When Cs₃Mg₂HgCl₉ [P3̄m1] is calculated with r²SCAN+rVV10, the ab-plane hole mass is 2.0 m₀ and the c-axis hole effective mass is 6.7 m₀.
We ran r²SCAN+rVV10 on C₂₂H₄F₁₀N₄O₂ [P1̄] and found that its formation energy from the elements is -0.44 eV/atom.
When CuAuSeS3 [P21/m] is calculated with r2SCAN, the average QTAIM charge of Cu is 0.54 e, the average QTAIM charge of Au is 0.27 e, the average QTAIM charge of Se is -0.28 e and the average QTAIM charge of S is -0.18 e.
We ran r2SCAN on Rb₂ZnF₅ [P4/mmm] and found that its minimum Zn–F interatomic distance is 1.88 Å and its minimum Rb–F interatomic distance is 2.95 Å.
We ran r2SCAN on NdCuS2 [P21/c] and found that its minimum Cu–S interatomic distance is 2.32 Å and its minimum Nd–S interatomic distance is 2.83 Å.
When Na₅NiO₂S [P4/mmm] is calculated with HSE06, the calculated electronic band gap is 2.80 eV.
We ran r²SCAN+rVV10 on La₄CBiTe [Cmcm] and found that its per-atom electron population of the occupied La(5d) states is 2.1, its per-atom electron population of the occupied La(4f) states is 0.2, its occupied La 4f band centre relative to E_F is -1.72 eV, its per-atom electron population of the occupied C(2p) states is 3.0, its occupied C 2p band centre relative to E_F is -2.15 eV and its per-atom electron population of the occupied Bi(6s) states is 1.6.
We ran r²SCAN+U on CaNi2RuO6 [R3] and found that its energy above hull (E_hull) is 77 meV/atom and its mass per unit volume is 5.41 g/cc.